DFT results

r2SCAN+U+rVV10 shifted to the HSE06 gap predicts that Ba2CoCl6 (P21/c) has an index of refraction at 589 nm for light polarized 22° from the c-axis of 1.83, an index of refraction at 589 nm along a principal axis tilted 57° from a of 1.84 and a real part of the refractive index for E ∥ b at 589 nm of 1.84.